We ran r²SCAN on a disordered solid solution of BN0.923P0.077 (space group F-43m, cubic) and found that its energy of formation is -1.1 eV per atom.